Calculated properties

compound & space group & case & functional & remark & result \\
\hline
low-density amorphous InGaZnO4 (4.75 g/cm³) with one O atom replaced by N & - & O site with Ga–O = 1.86 Å and Zn–O = 1.96, 2.00, 2.07 Å before defect formation & HSE06 & a learned potential made the glass; not checked against measurements, and a related check on crystals missed; one site in one model & (+/−) thermodynamic transition level above the valence band edge 0.97 eV \\
Ir(111), with a quarter layer of O in fcc hollows (2×2) & - & I atom (bonded to Hf, and to 2 Ir of the surface; one of 2 alike) of intact adsorbed HfI4, coverage 0.98 per nm² & r2SCAN ΔSCF on r2SCAN+rVV10 geometries & its lab check passed, but had no case like this; partly dissociated, with a bond stretched by over 18%; at best metastable, as a reacted form is lower; a bond of the surface opens & iodine 3d5/2 electron binding energy below the Fermi level after calibration against a single experimental peak 619.39 eV \\
the gas-phase insertion BCl3 + SiH2 → BCl2SiH2Cl & - & - & ωB97X-D3(BJ) & - & B···Cl separation in the product after cleavage of this bond 3.34 angstrom; Mayer bond order of the broken B-Cl bond in the product 0.00; new B–Si bond length in the product 2.01 angstrom; MBO of the newly formed B–Si bond in the product 0.94; new Si–Cl bond length in the product 2.05 angstrom; MBO of the newly formed Si–Cl bond in the product 1.14 \\
AlCu & C2/m & Cu_Al–V_Al defect complex, angle between the a and c axes of 125° & r2SCAN & this method missed its lab check on diffusion in compounds; its lowest form is Cu vacancy plus 2 × Cu on Al's site; a lower path may exist; the path runs obliquely to this direction & activation energy for migration along [001] 1.57 eV; Ea of diffusion along [001], formation energy included, stoichiometric material at 300 °C 2.92 eV; migration energy along c, referenced to the lowest-energy metastable state on the migration path 1.40 eV \\
Nb5Se4 & I4/m & r2SCAN lattice parameters and atomic positions & r2SCAN + SOC + Boltzmann transport with a constant relaxation time & the same calculation in r2SCAN missed its lab check on Hall coefficients for a constant mean free path & weak-field ordinary Hall coefficient at 295 K with the magnetic field along the a axis -1.50 ×10⁻¹⁰ m³/C; initial slope dρ_H/dB of the ordinary Hall resistivity at 295 K for B ∥ c (negative if electron-like) -7.31 ×10⁻¹⁰ m³/C; ordinary Hall coefficient R0 in the weak-field limit at 295 K, averaged over directions (negative for electron-like carriers) -3.44 ×10⁻¹⁰ m³/C \\
the gas-phase dissociation SnF4(AsH3) → SnF4 + AsH3 & - & - & PBE0-D3(BJ)//ωB97X-D3(BJ) & not checked against measurements & ΔE_diss(0 K) 0.48 eV \\
amorphous In-Ga-Zn oxide (In:Ga:Zn = 1:1:2) & - & H atom (of a hydroxyl; nearest O at 0.970 and 2.46 Å; its O has Zn at 1.98 Å (which has 4 O), In at 2.19 Å (5 O), In at 2.53 Å (6 O)) at interstitial H (charge +1; as a hydroxyl; nearest metals Zn at 2.3 Å, In at 2.6 Å, In at 2.8 Å, Ga at 2.8 Å and Zn at 3.3 Å) & HSE06 on r2SCAN geometries & such values missed their lab check, which had only other elements; a learned potential made the glass & ²H quadrupole coupling C_Q (eQV_zz/h) 0.292 MHz; EFG asymmetry parameter η 0.03 \\
oxygen vacancy in 2:1:3 amorphous In-Ga-Zn oxide (In:Ga:Zn cation ratio) & - & realization no. 4 of the 162-atom cell, electron chemical potential at the CBM, atomic reference ½O2 & r2SCAN & a learned potential made the glass; not checked against measurements & formation energy at the most stable site in charge state 0 2.73 eV \\
a-In-Zn-O (cation ratio In:Zn = 1:2) & - & Zn atom (bonded to 5 O at 2.00 to 2.24 Å), pristine, quenched model 2 & HSE06 on r2SCAN geometries & such values missed their lab check; a learned potential made the glass & C_Q(⁶⁷Zn) -10.9 MHz \\
copper dialuminide (CuAl2) & I4/mcm & Ar(i), most stable site, Ar next to 8 Al and 4 Cu, host Al displaced off the lattice sites, Ar taken from Ar gas & r2SCAN+rVV10 on rescaled r2SCAN geometries & not checked against measurements; the small cell strains the interstitial, raising its energy & solution energy E_sol excluding zero-point energy 6.14 eV; ZPE-corrected solution energy (ZPE from r2SCAN) 6.17 eV \\
unsupported (011) nanosheet comprising 8 cationic layers of orthorhombic Pca21-Hf0.5Zr0.5O2 & - & polar axis c, Hf and Zr in alternate planes, with 1 × (O replaced by N on the positive face and O replaced by F on the negative face) per 37 Å² cell & r2SCAN+rVV10 & not checked against measurements & average bond length in cation layer 1 from the positive polar surface 2.082 angstrom; average bond length in cation layer 2 from the positive polar surface 2.158 angstrom; average bond length in cation layer 3 from the positive polar surface 2.147 angstrom; average bond length in cation layer 4 from the positive polar surface 2.138 angstrom; average bond length in cation layer 5 from the positive polar surface 2.138 angstrom; average bond length in cation layer 6 from the positive polar surface 2.137 angstrom \\
antipolar Pbca phase of Hf0.5Zr0.5O2 with 6.25% Ge substitution on the cation sublattice & - & εxx = εyy = 0% referred to the polar phase's (001) plane, this phase's own lowest-energy orientation, one SQS realization, Hf15Zr15Ge2O64 & LDA & not checked against measurements & smallest pseudocubic lattice constant 4.948 angstrom; bpc (apc ≤ bpc ≤ cpc) 4.977 angstrom; longest pseudocubic lattice parameter 5.214 angstrom \\